Computed values

CaPO3 [P21/c]
functional: DFT (r2SCAN)
shortest P–O bond length: 1.53 Å
shortest Ca–O bond length: 2.28 Å

CaAg₃In₂ [P6₃/mmc]
functional: DFT (r2SCAN)
shortest Ag–In bond length: 2.82 Å
shortest Ca–Ag bond length: 3.14 Å

HfRh₂ [Cmmm]
functional: DFT (r2SCAN)
shortest Hf–Rh bond length: 2.67 Å

AmTiSbO₆ [P312]
functional: DFT (r2SCAN)
shortest Ti–O bond length: 1.97 Å
shortest Sb–O bond length: 1.98 Å
shortest Am–O bond length: 2.40 Å